Simulation summary

Hf2ZrTiS8 in P2/m, sheet, 1 layer / HSE / calculated E_g (direct): 1.584 eV
tetragonal Ni-Cu compound NiCu5 (110) surface in No. 123, film thickness 3.6 Å / GGA-PBEsol / E_surf: 2.00 J/m2